First-principles data

We ran r²SCAN on Sn<sub>2</sub>In<sub>2</sub>Sr (space group P-3m1, #164) and found that its absorption of a small sphere in water (400 to 700 nm) is 9.2 μm²/μm³ and its absorption of a small sphere in water (700 to 1350 nm) is 2.5 μm²/μm³.
When SrY2S4 (space group I-42d) is calculated with r²SCAN, the mean Bader basin volume (Sr) is 17.0 Å³, the mean Bader basin volume (Y) is 14.7 Å³ and the mean Bader basin volume (S) is 27.2 Å³.
When CrInAsO<sub>6</sub> (space group P4<sub>2</sub>nm, #102) is calculated with r2SCAN+U, the energy above hull is 127 meV/atom and the density is 6.01 g/cm³.
We ran r²SCAN on SnIn<sub>2</sub>Pd<sub>3</sub>La<sub>3</sub> (space group Amm2, #38) and found that its electrons per atom (filled shells, Sn 5p) is 2.8 and its band centre from the Fermi level (filled shells, Sn 5p) is -2.34 eV.
We ran r²SCAN on Y9In3C2 (space group P-3m1) and found that its reflectance (450 nm) is 48 %, its reflectance (550 nm) is 44 %, its reflectance (633 nm) is 47 % and its reflectance (650 nm) is 47 %.
When CoNiPt6 (space group P4/mmm) is calculated with r²SCAN, the interband ε2 (0.5 eV) is 113, the interband ε2 (0.75 eV) is 83, the interband ε2 (1 eV) is 61, the interband ε2 (1.25 eV) is 43, the interband ε2 (1.5 eV) is 36 and the interband ε2 (2 eV) is 26.
We ran r²SCAN on Zn<sub>5</sub>NiSc<sub>6</sub> (space group Cmmm, #65) and found that its states at the Fermi level per eV per atom of its element (Sc 3d) is 0.88, its states at the Fermi level per eV per atom of its element (Ni 3d) is 0.36 and its states at the Fermi level per eV per atom of its element (Zn 3d) is 0.016.
When GaMn<sub>2</sub>Zr<sub>3</sub> (space group P4/mmm, #123) is calculated with r²SCAN, the bulk modulus is 94 GPa.
When Ga<sub>2</sub>Mo<sub>3</sub>TiC<sub>2</sub> (space group P3m1, #156) is calculated with r²SCAN, the states at the Fermi level per eV per atom of its element (Ti 3d) is 0.49, the states at the Fermi level per eV per atom of its element (Mo 4d) is 0.73, the states at the Fermi level per eV per atom of its element (Ga 4s) is 0.064, the states at the Fermi level per eV per atom of its element (Ga 4p) is 0.15 and the states at the Fermi level per eV per atom of its element (C 2p) is 0.097.
We ran r²SCAN on NiUC<sub>2</sub> (space group P4/nmm, #129) and found that its nearest neighbours (C–C) is 1.45 Å, its nearest neighbours (Ni–C) is 2.12 Å and its nearest neighbours (U–C) is 2.35 Å.
When AgRhMg<sub>3</sub> (space group Cmcm, #63) is calculated with r²SCAN, the field gradient Vzz (Rh) is -2.01 ×10²¹ V/m², the field gradient's asymmetry (Rh) is 0.25, the field gradient Vzz (Ag) is 0.39 ×10²¹ V/m² and the field gradient's asymmetry (Ag) is 0.35.
We ran r2SCAN+U+rVV10 shifted to the HSE06 gap on CrTl<sub>3</sub>Cs<sub>3</sub>Br<sub>8</sub> (space group C2/m, #12) and found that its refractive index at long wavelengths is 1.76, its electronic permittivity is 3.10, its refractive index at 589 nm is 1.80, its birefringence at long wavelengths is 0.029, its birefringence at 589 nm is 0.031 and its Abbe number is 28.
When AgBrCl<sub>6</sub> (space group P-1, #2) is calculated with r2SCAN+rVV10, the hole mass (at 6° from the normal to the bc plane) is 1.1 m_e, the hole mass (at 9° from the normal to the ab plane) is 4.9 m_e and the hole mass (at 6° from b) is 8.9 m_e.
When Sc<sub>2</sub>La<sub>3</sub>S<sub>7</sub> (space group C2/m, #12) is calculated with r²SCAN, the daylight through a 10 nm film is 86 %, the width of hyperbolic range is 0.40 eV and the mean interband ε2 from 800 to 2500 nm is 3.6.
We ran r²SCAN on Pt<sub>7</sub>Pd<sub>2</sub> (space group P-31m, #162) and found that its hydrostatic bulk modulus is 245 GPa.
When Al<sub>2</sub>Ta<sub>2</sub>Ti<sub>5</sub> (space group C2/m, #12) is calculated with r²SCAN (remark: metallic, and in good metals electrons carry most of the heat), the bulk over shear modulus is 2.50, the longitudinal sound speed is 5.29 km/s, the transverse sound speed is 2.70 km/s, the mean sound speed is 3.03 km/s, the Debye temperature is 351 K and the minimum lattice thermal conductivity is 0.90 W/(m K).
When the 99Ru Mössbauer spectrum of Ru<sub>6</sub>Zr<sub>5</sub>Y (space group Cmmm, #65) is calculated with r²SCAN, the mean isomer shift against Ru metal is -0.07 mm/s.
We ran r2SCAN+rVV10 on C<sub>24</sub>H<sub>34</sub>O<sub>6</sub> (space group C2, #5) and found that its distance to the next valence band is 0.00 eV.
When Rh<sub>2</sub>LaSb (space group Pnma, #62) is calculated with r²SCAN, the field gradient Vzz (La) is 5.85 ×10²¹ V/m², the field gradient's asymmetry (La) is 0.62, the quadrupole coupling size (La) is 29.2 MHz, the highest NQR line (La) is 5.99 MHz, the field gradient Vzz (Rh) is 5.67 ×10²¹ V/m² and the field gradient's asymmetry (Rh) is 0.61.
When Ti10Al3Sb3 (space group P-62m) is calculated with r²SCAN, the mean Bader charge (Ti) is 0.92 e, the mean Bader charge (Al) is -1.26 e and the mean Bader charge (Sb) is -1.82 e.
When Ru<sub>4</sub>Sr<sub>3</sub>O<sub>12</sub> (space group I4/mmm, #139) is calculated with HSE, the computed band gap is 0.00 eV.
When RbAgNpTe3 (space group Cmcm) is calculated with r2SCAN+rVV10, the electron density of states mass is 11 m_e, the effective density of conduction states at 300 K is 8.9e+20 per cm³, the distance to the next conduction band of its spin is 0.00 eV, the hole mass is 1.7 m_e, the hole density of states mass is 3.7 m_e and the effective density of valence states at 300 K is 1.8e+20 per cm³.
When Mg3ZrIn4 (space group I4/mmm) is calculated with r²SCAN, the elastic constant (C11) is 100 GPa, the elastic constant (C12) is 35.4 GPa, the elastic constant (C13) is 47.3 GPa, the elastic constant (C33) is 93.3 GPa, the elastic constant (C44) is 14.9 GPa and the elastic constant (C66) is 42.5 GPa.
When SnMn<sub>2</sub>CsBr<sub>8</sub> (space group P-3, #147) is calculated with HSE, the computed band gap is 0.62 eV.